Computed values

vacuum-separated HfO2 (001) slab containing 2 cation planes and constructed from the non-centrosymmetric orthorhombic structure (space group Pca2_1), polar c axis, 1×2 supercell, 1 O²⁻ added to the positive surface and as many removed from the negative surface per 52 Å² cell, surfaces labeled by the as-cut polarization by r2SCAN+rVV10 (remark: not checked against measurements; the film left that phase as it relaxed, and what it became depends on the search) -> average bond length of 2-fold coordinated O at the negative polar surface 1.96 Å, ⟨q_Bader⟩ of O bound to 2 cations at the P− face -1.22 e, average bond length of 3-fold coordinated O at the negative polar surface 2.11 Å, ⟨q_Bader⟩ of O bound to 3 cations at the P− face -1.35 e, average bond length of 4-fold coordinated O at the negative polar surface 2.22 Å, ⟨q_Bader⟩ of O bound to 4 cations at the P− face -1.35 e